DFT results

Crystal  Case  Method  Remark  Result
amorphous-phase Ga2O3  Ga atom (bonded to 5 O at 1.88 to 2.06 Å), no defects, quench #4  r2SCAN with semicore states  such values missed their lab check; a learned potential made the glass  ⁷¹Ga QCC (C_Q) 18.9 MHz
In-Ga-Zn oxide (amorphous, 1:3:2 metal atomic ratio)  Ga atom (with a share of the trapped electrons; neighbours O at 1.84, 1.89 and 1.91 Å; nearest metal In at 2.70 Å; 1.37 Å from the defect) at an O vacancy holding one H (charge -1; as H on metal; the missing O was bonded to 3 Ga; nearest metals Ga at 1.4 Å, In at 2.1 Å, Zn at 2.4 Å, Ga at 3.3 Å and Ga at 3.4 Å)  r2SCAN meta-GGA  such values missed their lab check; a learned potential made the glass; metals trap two of the electrons, and in HSE06 such forms are almost never as stable as charge +1  ⁷¹Ga QCC (C_Q) 14.4 MHz; electric-field-gradient (EFG) asymmetry η 0.82
amorphous-phase InGaZnO4  Ga atom (bonded to 5 O; to 4 O without the defect; 3.28 Å from the defect) at an O vacancy (charge +2; the missing O was bonded to 2 Ga and 1 Zn; nearest metals Zn at 1.6 Å, Ga at 2.3 Å, Ga at 2.3 Å, Ga at 2.6 Å and Ga at 3.2 Å)  LAK on r2SCAN geometries  such values missed their lab check; a learned potential made the glass  ⁷¹Ga QCC (C_Q) -11.9 MHz
In-Ga-Zn oxide (amorphous, 3:1:2 metal atomic ratio)  Ga atom (bonded to 4 O; 3.84 Å from the defect) at interstitial H (charge +1; as a hydroxyl; nearest metals Zn at 2.5 Å, In at 2.5 Å, Zn at 2.7 Å, In at 2.8 Å and Ga at 3.5 Å)  LAK on r2SCAN geometries  such values missed their lab check; a learned potential made the glass; includes a lasting rearrangement of the glass  ⁷¹Ga QCC (C_Q) -18.6 MHz